- ordered SrS$_{0.2}$Se$_{0.8}$ [#139], under 4 GPa pressure: hybrid DFT (HSE06) theoretical E$_{gap}$ 2.95 eV